Within DFT-LDA, trigonal Sn$_{3}$Si$_{3}$CGe$_{5}$ (P3m1, #156) is found to have an E$_{form}$ of 0.27 eV per atom.
Within DFT-LDA, monoclinic ZrS$_{3}$ (P2$_{1}$/m, #11) (+1% (001) biaxial strain) is found to have a mean atomic volume of 19.8 Å³/atom.
Within GGA-PBEsol, hexagonal In$_{2}$GaAlO$_{6}$ (P$\bar{6}$m2, #187) (+3.6% biaxial (0001) strain at constant perpendicular cell length) is found to have an E$_{strain}$ of 35.41 meV/atom and a direction-averaged in-plane stress σ$_{ip}$ (positive for tension) of 13.14 GPa.
Within GGA-PBE, tetragonal YMnSi (P4/nmm, #129) is found to have a net magnetic moment μ of 0.61 Bohr magnetons per atom.
HfSiCSn (P3m1) was studied in GGA-PBEsol, where its mean atomic volume equals 18.9 Å³/atom.
Within GGA-PBEsol, tetragonal Li$_{2}$BC$_{2}$ (I4/mmm, #139) is found to have a mean atomic volume of 9.6 Å³/atom.
Within GGA-PBE, rutile SnO$_{2}$ (P4$_{2}$/mnm, #136) (+2% biaxial (001) strain at constant perpendicular cell length) is found to have an effective mass of electrons of 0.15 m₀. Experimentally, unstrained SnO2 (P42/mnm) has an electron mass of 0.3 m_e (density-of-states).
A two-dimensional (2D) nanosheet of WReSe$_{4}$ (biaxial strain ε$_{∥}$ = +3.6%) was studied in DFT-LDA, where its E$_{vac}$ − E$_{F}$ equals 5.16 eV.
Within DFT-LDA, a sheet of NbSeTe (remark: without LO-TO splitting) is found to have a highest-frequency Γ mode without LO–TO splitting of 282 cm^-1.
orthorhombic RuMoSi$_{4}$ (Cmme, #67) (keeping the NbMoSi$_{4}$ lattice) was studied in DFT-LDA, where its calculated band gap equals 0.00 eV.
Within AM05, rhombohedral InGa$_{4}$AsSb$_{4}$ (R3m, #160) is found to have an E$_{form}$ of -0.14 eV per atom.
Within r2SCAN meta-GGA, trigonal CdZnSSe (P3m1, #156) (uniaxially strained by -2.4% along [0001]) is found to have an E$_{strain}$ of 4.178 meV/atom and a uniaxial stress (+ tensile, − compressive) of -2.227 GPa.
Within r2SCAN meta-GGA, trigonal CdZn$_{2}$Se$_{3}$ (P3m1, #156) (+1.5% [11$\bar{2}$0] uniaxial strain, lateral dimensions fixed) is found to have a nearest-neighbor distance averaged over all atoms of 2.492 Å, a d$_{min}$(Cd–first shell) of 2.612 Å and a maximum distance from Cd to its first-shell neighbors of 2.653 Å.
Within AM05, monoclinic CoNiO$_{2}$ (P2/m, #10) (+0.8% (100) biaxial strain) is found to have a maximum local spin moment of 2.397 μB.
Within GGA-PBEsol, hexagonal Nb$_{2}$BAs (P6$_{3}$/mmc, #194) (keeping the Nb$_{2}$CAs lattice) is found to have an electronic DOS in a window of about ±0.2 eV centered on the Fermi energy of 0.291 states/eV per atom.
Within HSE06@PBE, a two-dimensional (2D) nanosheet of In$_{3}$GaSe$_{4}$ (biaxial strain ε$_{∥}$ = +4%) is found to have a CBM depth below vacuum of 4.55 eV.
orthorhombic SrAg$_{2}$ZrS$_{4}$ (Cmm2, #35) was studied in GGA-PBE (remark: doubtful), where its hole effective mass (harmonic mean over directions) equals 0.946 m₀.
Within GGA-PBEsol, orthorhombic CdBiS$_{2}$Cl (Pnma, #62) (-1% (100) biaxial strain) is found to have a maximum distance from Cl to its first-shell neighbors of 2.664 Å and a relative change in the (100) interplanar spacing of 1.173 %.
Within SevenNet-0 (machine-learned potential), monoclinic Ag$_{2}$GeS$_{3}$ (Cc, #9) is found to have an E$_{form}$ of -0.23 eV per atom. Experimentally, Ag2GeS3 (Cmc21) has a formation enthalpy of -198 kJ/mol (298 K, EMF).
Within r2SCAN+D3(BJ), rhombohedral ScIn$_{2}$GaO$_{6}$ (R3, #146) (-3.6% (0001) biaxial strain) is found to have a mean atomic volume of 11.1 Å³/atom.
Within r2SCAN meta-GGA, cubic TlHg$_{3}$ (Pm$\bar{3}$m, #221) is found to have a nearest-neighbor distance averaged over all atoms of 3.389 Å, a unit-cell parameter a of 4.793 Å and a mean Tl-site bond distance (CN = 12) of 3.389 Å. In experiments on TlHg3 (Pm-3m), a = 4.66 Å (L1_2).
Within GGA-PBE, rhombohedral ScInO$_{3}$ (R3c, #161) is found to have a mean atomic volume of 12.7 Å³/atom.
Within rev-vdW-DF2, trigonal WMo$_{3}$S$_{3}$Se$_{5}$ (P3m1, #156) (remark: doubtful: the gap is so narrow that the bands may be inverted) is found to have an effective mass of electrons of 0.65 m₀.
Within GGA-PBEsol, monoclinic BaSrTi$_{2}$O$_{6}$ (Cm, #8) is found to have a mean atomic volume of 12.3 Å³/atom.